Compound  Space group  Functional  ε1 at 633 nm  Imaginary relative permittivity (2nk) at 633 nm
ZnInGa2  P21/m, No. 11  DFT (r2SCAN)  -42  28